Compound; Space group; Case; Functional; Remark; E_form [eV]
PtFe4Hf; F-43m; neutral Pt vacancy (V_Pt), 24-atom host supercell, chemical potentials taken from the elemental phases; HSE; doubtful: it includes the strain energy of another functional's geometry; 4.29
GeSi2; P-4m2; neutral Ge-on-Si antisite (Ge_Si) (site 4 of 5), silicon-rich, 48 atoms/cell; PET-MAD-S 1.6 (machine-learned potential); -; -0.02